TaNb3AsP3 [Cm], -4.5% biaxial strain in the (001) plane / DFT-r2SCAN / longest distance from Ta to its first shell of neighbours: 2.579 Å / strain normal to the (001) plane: 3.953 %
LaLu2TaO7 [Cmcm], +0.75% biaxial strain in the (001) plane / DFT-r2SCAN / longest distance from Ta to its first shell of neighbours: 1.998 Å / strain normal to the (001) plane: -0.493 %
AsNiTa2 [P2_1/m], (100) in-plane biaxial strain of +2% / DFT-r2SCAN / longest distance from Ta to its first shell of neighbours: 3.176 Å / strain normal to the (100) plane: -1.898 %
wolframite-type O4ScTa [P2/c], -2.4% uniaxial strain parallel to [010] / DFT-HSE06 / longest distance from Ta to its first shell of neighbours: 2.117 Å